DFT results

[MACE-MPA-0 (machine-learned potential)] tetragonal Al₂MnRh₃ [P4/mmm, tetragonal] (remark: not the ground state): frequency of the lowest Γ-point optical mode (negative values denote imaginary frequencies) = 103.6 cm^-1
[MACE-MPA-0 (machine-learned potential)] trigonal O₉Pb₃TaZr₂ [P3̄m1, trigonal]: frequency of the lowest Γ-point optical mode (negative values denote imaginary frequencies) = -82.63 cm^-1
[PET-MAD-S 1.6 (machine-learned potential)] orthorhombic Ge₂SSnTe₂ [Imm2, orthorhombic]: frequency of the lowest Γ-point optical mode (negative values denote imaginary frequencies) = -136.5 cm^-1
[LDA] Cs2CuAuC4 [P4/mmm]: frequency of the lowest Γ-point optical mode (negative values denote imaginary frequencies) = 12.11 cm^-1